Calculated properties

Crystal  Symmetry  Method  Bulk elastic modulus [GPa]
Cs2PbCl2At2  I4/mmm, no. 139  PBEsol  15
BaPbHgO2Br2  Cm, no. 8  MACE-MPA-0+D3(BJ) (machine-learned potential)  35
Lu3Te2SeH3  R32, no. 155  r2SCAN  81
BaSr2Pd  Cmcm, no. 63  PBEsol  18